{"compound": "antiparallel bilayer PtSe2 halfway between the AbC AcB and AbC BaC stackings", "system": "under a vertical pressure of 4 GPa, sites lettered from the bottom, anions in capitals", "method": "optB86b-vdW", "remark": "not checked against measurements; sensitive to the choice of valence shells", "energy (enthalpy) relative to AbC AcB stacking [meV per unit cell]": 67.45, "interlayer spacing between the facing atomic planes [Å]": 2.585}
{"compound": "antiparallel bilayer of SnS2 with its upper layer shifted 5/12 of the cell's long diagonal from AbC CbA stacking", "system": "under a vertical pressure of 4 GPa, sites lettered from the bottom, anions in capitals, AbC AcB is at 1/3", "method": "r2SCAN+rVV10", "remark": "not checked against measurements", "energy (enthalpy) relative to AbC AcB stacking [meV per unit cell]": 28.52, "interlayer spacing between the facing atomic planes [Å]": 2.685, "electrostatic potential step (vacuum above minus below) [mV]": 29.7}
{"compound": "antiparallel bilayer of HfSe2 with its upper layer shifted 5/12 of the cell's long diagonal from AbC CbA stacking", "system": "under a vertical pressure of 2 GPa, sites lettered from the bottom, anions in capitals, AbC AcB is at 1/3", "method": "r2SCAN+rVV10", "remark": "not checked against measurements", "energy (enthalpy) relative to AbC AcB stacking [meV per unit cell]": 14.15, "interlayer spacing between the facing atomic planes [Å]": 2.999, "electrostatic potential step (vacuum above minus below) [mV]": 54.0}
{"compound": "antiparallel bilayer ZrSe2 halfway between the AbC AcB and AbC BaC stackings", "system": "under a vertical pressure of 4 GPa, sites lettered from the bottom, anions in capitals", "method": "HSE06-D3(BJ) on r2SCAN+rVV10 geometries", "remark": "not checked against measurements; sensitive to the layer spacing, which this method didn't relax", "energy (enthalpy) relative to AbC AcB stacking [meV per unit cell]": 47.04}
{"compound": "antiparallel bilayer SnSe2 halfway between the AbC AcB and AbC BaC stackings", "system": "under a vertical pressure of 4 GPa, sites lettered from the bottom, anions in capitals", "method": "HSE06-D3(BJ) on r2SCAN+rVV10 geometries", "remark": "not checked against measurements; sensitive to the layer spacing, which this method didn't relax", "energy (enthalpy) relative to AbC AcB stacking [meV per unit cell]": 76.47}
{"compound": "an antiparallel bilayer of HfS2 with its upper layer shifted 5/12 of the cell's long diagonal from AbC CbA stacking", "system": "under a vertical pressure of 1 GPa, sites lettered from the bottom, anions in capitals, AbC AcB is at 1/3", "method": "r2SCAN+rVV10", "remark": "not checked against measurements", "energy (enthalpy) relative to AbC AcB stacking [meV per unit cell]": 9.75, "interlayer spacing between the facing atomic planes [Å]": 3.000, "electrostatic potential step (vacuum above minus below) [mV]": 25.8}
{"compound": "antiparallel bilayer of PtS2 with its upper layer shifted 1/6 of the cell's long diagonal from AbC CbA stacking", "system": "under a vertical pressure of 4 GPa, sites lettered from the bottom, anions in capitals, AbC AcB is at 1/3", "method": "r2SCAN+rVV10", "remark": "not checked against measurements", "energy (enthalpy) relative to AbC AcB stacking [meV per unit cell]": 186.65, "interlayer spacing between the facing atomic planes [Å]": 2.963, "electrostatic potential step (vacuum above minus below) [mV]": 34.3}